Simulation summary

Calculations on scandium-site niobium in Heusler ScNi2In (25% Nb) with TM yield a mean density of states in a window of roughly ±0.4 eV centred on EF of 0.695 states/eV per atom.

With HISS, we obtain for the (100) surface of MgBeSn2As4 (I-4, tetragonal) (11.6 Å film) a calculated VBM–CBM gap of 1.4 eV.

With PBEsol, we obtain for a neutral chlorine self-interstitial in K2NaMnCl6 (I4/m, tetragonal) (30-atom cell) (remark: doubtful: this method may have relaxed the cell to another structure than the given one) a total spin moment per cell of 11 μ_B.

With PBEsol, we obtain for the (100) surface of CaAg2GeS4 (I222) (13.5 Å film) a valence band maximum below the vacuum level of 5.6 eV.

Calculations on CaMg2Hf9N3 (P-3m1, trigonal) with PBEsol yield an E_form of -0.6 eV per atom.

With PBEsol, we obtain for the (110) surface of GdPtSi (I41md, tetragonal) (4.3 Å film) a calculated VBM–CBM gap of 0.0 eV.

With PBEsol, we obtain for the (100) surface of GaAl2BN4 (I-4, tetragonal) (10.6 Å film) (remark: doubtful: a missing or small moment may come from starting with too little spin, or none) a surface energy σ of 4.7 J/m².

Calculations on Mg2Zr2Ti (I4/mmm, tetragonal) with PBEsol yield an E_form of 0.0 eV per atom.

Calculations on a sheet of CoCl3 with r2SCAN yield an EA of 5.4 eV.

Calculations on Fe4Co3Pd (I41/amd) with PBEsol yield an E_form of 0.0 eV per atom.

With PBEsol, we obtain for indium-site lead (9-fold site) in CoAuIn3 (P3m1, trigonal) (1 in 18) a substitutional energy of 0.8 eV.

With r2SCAN+SOC, we obtain for a neutral missing tantalum atom in TaCuGe (Pnma, orthorhombic) (24-atom cell, from the pure elements) (remark: doubtful: it includes the strain energy of another functional's geometry) a defect formation energy of 1.6 eV.